Simulation summary

We ran r2SCAN ΔSCF on r2SCAN+rVV10 geometries on a surface Hf atom (bonded to 6 O, and to F of the adsorbate; 1.4 Å below the adsorbate-free surface's top heavy atom) beside intact adsorbed XeF2 on clean monoclinic HfO$_{2}$($\bar{1}$11) slab (adsorbate coverage of 0.76 per nm²) (remark: its lab check passed, but had no case like this; at best metastable, as a reacted form is lower; less sure for a transition metal in a compound) and found that its core-level Hf 4f7/2 binding-energy shift (relative to the substrate's own line) is 0.18 eV, its initial-state part of the Hf 4f7/2 shift (relative to the substrate's own line) is 0.09 eV and its final-state (screening) part of the Hf 4f7/2 shift (relative to the substrate's own line) is 0.09 eV.